{"formula": "otherwise H-covered Si(110)", "case": "band of the bend of SiH bonded to three Si (4 modes per cell) at the reacting site before the step PH3(g) → PH2* + H* (at two bonded surface atoms (bare Si and bare Si)), 1.3 nm² cell", "xc": "r2SCAN+rVV10", "remark": "not checked against measurements; this method's intensities are noisy on Si and Ge, and weak ones by twofold or more", "integrated IR absorption intensity per cell, polarised along the surface normal [km/mol]": 2.2}
{"formula": "hydroxylated m-HfO₂(1̄11) with 2.3 terminal and 2.3 bridging OH groups per nm²", "case": "band of the antisymmetric C-H stretch of CH3 bonded to C (2 modes per cell) at the reacting site after the step OH* + EtSH → SEt* + H2O, in-plane cell area of 1.3 nm²", "xc": "r2SCAN+rVV10", "remark": "not checked against measurements; the product may have lower forms", "integrated IR absorption intensity per cell, polarised along the surface normal [km/mol]": 22}